Ti$_{4}$AuC$_{2}$Sb (#187), neutral V$_\text{Au}$ center, periodic cell with 32 atoms | HISS | average DOS within approximately ±0.4 eV of the Fermi level 0.411 states/eV per atom
La-Rh-Ga compound La$_{3}$Rh$_{2}$Ga$_{3}$ (#189) | SevenNet-0 (machine-learned potential) | bulk modulus K 62 GPa
Ba-Cu-Sn compound BaCuSn (#129) | BEEF-vdW (remark: doubtful: it includes the strain energy of another functional's geometry) | formation energy per atom -0.4 eV/atom
ordered Sn$_{0.25}$Ge$_{0.25}$Si$_{0.5}$O$_{2}$ (#3), neutral V$_\text{Si}$ center (site 1 of 2), periodic cell with 24 atoms | RS-DDH (remark: doubtful) | calculated largest energy gap near the Fermi level 2.575 eV
barium calcium bromide (BaCa$_{2}$Br$_{6}$) (#162), neutral V$_\text{Br}$ center, periodic cell with 27 atoms | PBEsol | net spin magnetisation per cell 1 Bohr magnetons | max. atomic spin moment m$_{s}$ 0.071 Bohr magnetons
ScSbO4 (I41md), neutral Sc-on-Sb antisite, 24-atom cell | HSE06 | calculated largest energy gap near the Fermi level 2.184 eV | calculated energy gap between occupied and unoccupied states 1.262 eV | net spin magnetisation per cell 2 Bohr magnetons | max. atomic spin moment m$_{s}$ 0.675 Bohr magnetons
Ti-Ga compound Ti$_{2}$Ga$_{5}$ (#127), (100) surface, 13.6 Å thick film | PBEsol+D3(BJ)+SOC (remark: doubtful: it includes the strain energy of another functional's geometry) | surface energy 2.3 J m⁻²
barium indium arsenide (BaInAs) (#62) | r2SCAN+D3(BJ)-ATM | average DOS within approximately ±0.4 eV of the Fermi level 0.186 states/eV per atom
nickel copper antimonide (NiCuSb$_{2}$) (#164), (10$\bar{1}$0) surface, 7.0 Å thick film | LDA | average DOS within approximately ±0.2 eV of the Fermi level 0.599 states/eV per atom
Mg-Ag-In compound Mg$_{8}$Ag$_{2}$In (#44), Ga$_\text{In}$ center, site fraction 1/4 | HSE12s | average DOS within approximately ±0.4 eV of the Fermi level 0.284 states/eV per atom
magnesium lanthanum tin oxide (MgLa$_{2}$SnO$_{6}$) (#148), (11$\bar{2}$0) surface, 8.5 Å thick film | r2SCAN | ionization potential (IP) 6.2 eV
L12 CrPt$_{3}$, Co$_\text{Cr}$ center, site fraction 1/8 | r2SCAN+rVV10 (remark: doubtful) | net spin magnetisation per cell 23.64 Bohr magnetons